Computed values

When the Ga_{As}–O_{As} pair in zinc-blende GaAs (Cs-symmetric defect, net charge -1) is calculated with HSE06 at r²SCAN's lattice, the average O–Ga bond length (3 bonds of the defect O, 64-site supercell, single k-point) is 2.022 Å.